DFT results

Pb3SnSe4 (Cmmm), on the lattice of Ca3SnSe4
functional: LDA
calculated electronic band gap: 0.00 eV

CdO (cadmium oxide) (F-43m, No. 216)
functional: LDA
calculated electronic band gap: 0.00 eV
experiment: CdO (Fm-3m): optical gap 2.2 eV